Simulation summary

Within DD-RSH-CAM, rhombohedral TeSO6 (R-3) (on the lattice of TeSeO6) is found to have a computed direct gap Eg,dir of 2.991 eV.